DLPNO-CCSD(T)/CBS//B3LYP-D4 plus ωB97M-V/SMD solvation gives the reaction CH3C(O)OOH + SiF3(SbH2) → CH3COOH + SiF3(OSbH2) in aqueous solution (undissociated molecules at 1 mol/L in pure water, no explicit solvent) (remark: checked against only a few measurements) a Gibbs energy of reaction at 25 °C of -446.0 kJ/mol.